formula & symmetry & case & functional & I–Ge nearest-neighbour bond length for charge +1 [angstrom] & displacement of I from the lattice site in charge state +1 [angstrom] \\
\hline
Ge₄Se₃S & P-1 & point defect I_S, an ordered alloy & r2SCAN+rVV10 & 2.81 & 0.04 \\